At the r²SCANh level, rhombohedral Gd₁₅PbO₂₄ (R3̄, no. 148) shows an electronic band gap (r2SCANh hybrid meta-GGA) of 2.07 eV and a minimum direct gap minus fundamental gap from r2SCANh of 0.12 eV.

According to r²SCANh, tetragonal Ga₂FeS₄ (I4̄, no. 82) has an electronic band gap (r2SCANh hybrid meta-GGA) of 2.10 eV and a minimum direct gap minus fundamental gap from r2SCANh of 0.06 eV.